Calculated properties

Within r2SCAN+rVV10, Ba8As2P3 (space group Cmmm) is found to have a states at the Fermi level of 0.19 per eV per atom.

Within DFT (r2SCAN), MgAgAu2 (space group I-4m2) is found to have a states at the Fermi level of 0.27 per eV per atom.

DyRu3B2 (space group P6/mmm) was studied in DFT (r2SCAN), where its states at the Fermi level equals 0.59 per eV per atom.

LaMg6Cu2 (space group P4/mmm) was studied in DFT (r2SCAN), where its states at the Fermi level equals 0.55 per eV per atom.